| Formula | Symmetry | System | Theory | Remark | Result |
|---|---|---|---|---|---|
| beta-Ga2O3 | C2/m | Fe–Ge complex (Fe_Ga–Ge_Ga), charge 0, spin 2, on the Ga site with 4 O at a mean 1.84 Å and the Ga site with 6 O at a mean 2.00 Å, about C1 symmetry | HSE | - | sum of Fe atomic spin populations 3.70 electrons; sum of Ga atomic spin populations 0.02 electrons; sum of Ge atomic spin populations 0.00 electrons; sum of O atomic spin populations 0.28 electrons |
| the reaction Mo((CH3)3CN)2(N(CH3)2)2(g) + 2/3 Si3H8(g) → MoSi2(s) + 2 (CH3)3CNH2(g) + 2 CH3NCH2(g) + 5/3 H2(g) | - | - | RPBE//rev-vdW-DF2 | this method missed its lab check, putting depositions too far uphill | reaction energy without zero-point or thermal corrections -1.23 eV; free energy of reaction, ΔGr, at 200 °C and a partial pressure of 1 bar for each gas -3.69 eV; free energy of reaction, ΔGr, at 300 °C and a partial pressure of 1 bar for each gas -4.19 eV; free energy of reaction, ΔGr, at 400 °C and a partial pressure of 1 bar for each gas -4.69 eV |
| C migration in bulk Ru | - | - | r²SCAN | this method missed its lab check | Q (formation + migration) 1.46 eV |
| hydroxylated (101) face of α-cristobalite (SiO2) bearing 4.9 Q³ silanols per nm² | - | etch step (*CH2)(*O)2SiF + CH3F(g) → (*CH2)(*O)SiF2 + *OCH3 (CH3F breaking the Si-O back bond; CH2 in place of one of the site's O neighbours), 1.63 nm² surface cell | RPBE//r2SCAN+rVV10 | not checked against measurements | energy of adsorption before reaction (negative = favourable) -0.06 eV; product energy relative to the separated reactants 1.67 eV; ΔE_rxn (separated reactants → product, best site found) 1.23 eV |